{"formula": "Rh2Si", "sg": "Pnma", "xc": "RPBE", "spin moment of Rh [μB]": 0.00}
{"formula": "CsCl-type HfRh", "xc": "DFT (LDA)", "spin moment of Rh [μB]": 0.00}